Calculated properties

compound & case & theory & remark & energy of the heaped or upright form less the flat-lying form [eV] \\
\hline
Sb_2/InP(110) (clean surface) & unreacted with the surface & PBEsol & the same calculation in r2SCAN+rVV10 missed its lab check & 1.19 \\
a 6-atom Au cluster on monolayer 1T-PtSe2 & unreacted with the surface & PBEsol & the same calculation in r2SCAN+rVV10 missed its lab check; the flat form isn't level & -0.01 \\
Re_5/RuAl(110) (clean surface) & unreacted with the surface & PBEsol & the same calculation in r2SCAN+rVV10 missed its lab check & 0.16 \\
W_6 cluster on the clean m-ZrO$_2$(-111) surface & unreacted with the surface & PBEsol & the same calculation in r2SCAN+rVV10 missed its lab check; rests on an intact structure that is metastable against reacting with the surface & -1.57 \\
3-atom Zn cluster on the hydroxylated m-HfO$_2$ (-111) surface, with terminal and bridging OH coverages of 2.3 and 2.3 nm⁻² & unreacted with the surface & r²SCAN+rVV10 & this method missed its lab check & 0.13 \\
4-atom Mn cluster on a free-standing MoS$_2$ monolayer with 1/16 of the top-layer S atoms removed & unreacted with the surface & HSE06+D3(BJ)//r²SCAN+rVV10 & the same calculation in r2SCAN+rVV10 missed its lab check; its magnetic state differs between methods; the flat form isn't level & 1.14 \\
Sn_6/1T-HfS$_2$ (monolayer) & unreacted with the surface & rev-vdW-DF2 & the same calculation in r2SCAN+rVV10 missed its lab check & -0.24 \\
Zn2 cluster on Al(111) & unreacted with the surface & r²SCAN+rVV10 & this method missed its lab check & 0.74 \\
Ru4 supported on trimethylsilylated α-cristobalite SiO$_2$(101) with OSiMe3 and OH surface densities of 2.4 and 2.4 nm⁻², respectively & unreacted with the surface & r²SCAN+rVV10 & this method missed its lab check; may include a change of the surface itself; an atom lies within the surface; the flat form isn't level & 0.07 \\
Re4 cluster on Mo(110) & unreacted with the surface & RPBE & the same calculation in r2SCAN+rVV10 missed its lab check & 1.84 \\
cluster of 6 Mn atoms on the clean β-Mo$_2$N(001) surface & unreacted with the surface & RPBE & the same calculation in r2SCAN+rVV10 missed its lab check; rests on an intact structure that is metastable against reacting with the surface & 0.30 \\
a 5-atom Re cluster on bare WC(0001), ending in W & unreacted with the surface & PBEsol & the same calculation in r2SCAN+rVV10 missed its lab check & 1.21 \\